At the r²SCAN level, trigonal BaBiSbO6 (No. 163) (at 600 K) shows a cutoff frequency for 50% of the phonon heat transport in 100 nm grains of 57 cm-1 and a cutoff frequency for 90% of the phonon heat transport in 100 nm grains of 232 cm-1.